Computed values

We ran DFT (PBEsol) on Yb₂PdPtSb₂ in Pmn2₁, No. 31 ((2+2) SL) and found that its E_f is -0.9 eV per atom. We ran r2SCAN meta-GGA on Ta₂Mo₃W₃ in Pmmm, No. 47 ((1+1) SL) and found that its E_f is -0.1 eV per atom. We ran WC on Hg₅ZnSeSTe₄ in P3m1, No. 156 ((1+1) SL) (remark: doubtful: it includes the strain energy of another functional's geometry) and found that its E_f is -0.2 eV per atom. Measurements on HfIr (phase not stated) find a formation enthalpy of -1.016 eV/atom (crystal structure not reported). When HfIr in P4/mmm, No. 123 is calculated with RPA@r2SCAN, the E_f is -0.9 eV per atom. When Hf₂Ru₂SiGe in P6̄m2, No. 187 ((2+2) SL) is calculated with optB88-vdW, the E_f is -0.6 eV per atom. When NiPdB in P4/nbm, No. 125 ((2+2) SL) is calculated with r2SCAN meta-GGA, the E_f is -0.1 eV per atom. When D022 NbAl₃ is calculated with DFT (PBEsol), the E_f is -0.4 eV per atom. In experiments on MnSe (cubic, Fm-3m), the formation enthalpy is -155.6 kJ/mol (298 K). We ran RPA@PBEsol on MnSe in P6₃/mmc, No. 194 (remark: not the ground state; doubtful: it includes the strain energy of another functional's geometry) and found that its E_f is -0.6 eV per atom. We ran PET-OMat-S (machine-learned potential) on YScN₂ in P4/nmm, No. 129 ((2+2) SL) and found that its E_f is -1.8 eV per atom. When Pt₂Co in I4/mmm, No. 139 is calculated with r2SCAN meta-GGA, the E_f is -0.2 eV per atom. We ran OFR2 on Ni₄CuAu in P3̄m1, No. 164 ((1+1) SL) (remark: doubtful: it includes the strain energy of another functional's geometry) and found that its E_f is 0.2 eV per atom. When Ni₆SnSb in R3̄m, No. 166 ((2+2) SL) is calculated with r2SCAN meta-GGA, the E_f is -0.1 eV per atom.